At the rev-vdW-DF2 level, an adsorbed Rh atom on P-covered Rh(111) (P coverage 6.0 nm⁻²) (supercell area of 1.01 nm²) (remark: the surface itself rearranges) shows a smallest bond length between Rh of the adsorbate and P of the surface of 2.32 Å and a shortest Rh(adsorbate)–Rh(surface) bond length of 2.67 Å.